DFT results

Li₃PS₂Se₂ (Fmm2, #42), -4.5% uniaxial strain along [001], other dimensions held / DFT (PBEsol) / me* 0.57 m_0
NbYO₄ (P2₁/c, #14) / DFT (r2SCAN) (remark: doubtful) / me* 0.70 m_0
Na2Zn2CSe (P4mm), +2.4% uniaxial strain along [001] / DFT (PBEsol) / me* 0.12 m_0
Ag₃Na₃Au₂Se₄ (Cm, #8) / RPBE / me* 0.41 m_0
In2ScAlO6 (Cm), -1% uniaxial strain along [100] / DFT (LDA) / me* 0.29 m_0
InGaAl2O6 (R3), -1.2% biaxial strain in the (0001) plane / SCAN / me* 0.34 m_0
Al₂Sc₅N₇ (C2/m, #12) / DFT (PBE) (remark: doubtful: the gap is so narrow that the bands may be inverted) / me* 0.29 m_0
Sc₄O₃S₃ (P2/m, #10) / DFT (r2SCAN) / me* 0.24 m_0